DFT results

DFT-HSE06 run on Mg2Zn5FeSe4Te4 (Cm), close pair (remark: doubtful: it includes the strain energy of another functional's geometry) finished: pair binding energy (negative = bound) = -0.133 eV
DFT-r2SCAN run on Mg11MnB4N12 (Cm), close pair (remark: doubtful: the reference from which the result counts may be unsound) finished: pair binding energy (negative = bound) = -0.614 eV
DFT-r2SCAN run on Pd7SiAl8 (Fd-3m), two solute atoms far from each other (remark: doubtful) finished: pair binding energy (negative = bound) = 0.498 eV
DFT-HSE06 run on PbSn5SiO8 (Imm2), two solute atoms far from each other (remark: doubtful: the cells may differ in a second way, such as a distortion that only some of them made, so their differences needn't come from the stated change) finished: pair binding energy (negative = bound) = -0.078 eV
PET-OMAD-S (machine-learned potential) run on NiTa8B6 (Amm2), close dopant pair finished: pair binding energy (negative = bound) = 0.018 eV
r2SCAN+rVV10 run on Sc6FeRu8Sn3 (Cm), middle pair (remark: doubtful: it includes the strain energy of another functional's geometry) finished: pair binding energy (negative = bound) = 0.026 eV
DFT-PBEsol run on Al4Ti7NaN4 (Aem2), two solute atoms far from each other (remark: doubtful) finished: pair binding energy (negative = bound) = -0.182 eV
DFT-HSE06 run on ordered Mg1.75Cd0.25Rh (Imma), two solute atoms far from each other (remark: doubtful: it includes the strain energy of another functional's geometry) finished: pair binding energy (negative = bound) = 0.013 eV
DFT-r2SCAN run on Fe8Al7Pt (Fd-3m), far pair (remark: doubtful: it includes the strain energy of another functional's geometry) finished: pair binding energy (negative = bound) = -2.207 eV
DFT-PBEsol run on Ga7Al7O12F2 (P-1), close pair (remark: doubtful) finished: pair binding energy (negative = bound) = -0.067 eV
DFT-HSE06 run on AuZn4P7 (P1), intermediate pair (remark: doubtful: it includes the strain energy of another functional's geometry) finished: pair binding energy (negative = bound) = -0.373 eV
DFT-HSE06 run on V7ZrC4S4 (Cmc21), two solute atoms far from each other (remark: doubtful: it includes the strain energy of another functional's geometry) finished: pair binding energy (negative = bound) = 0.021 eV
HSE06+D3(BJ) run on Bi2CN17 (P1), middle pair (remark: doubtful: it includes the strain energy of another functional's geometry) finished: pair binding energy (negative = bound) = -0.830 eV
DFT (LDA) run on Rh11MoTi4 (Ama2), two solute atoms far from each other (remark: doubtful: it includes the strain energy of another functional's geometry) finished: pair binding energy (negative = bound) = 0.145 eV
PET-OMat-S+D3(BJ) (machine-learned potential) run on Pt3Na3K3SbTe5 (Cm), close dopant pair finished: pair binding energy (negative = bound) = -0.010 eV
SG4 run on Au3Pd22Cu2Y9 (P1), two solute atoms far from each other (remark: doubtful: it includes the strain energy of another functional's geometry) finished: pair binding energy (negative = bound) = 0.034 eV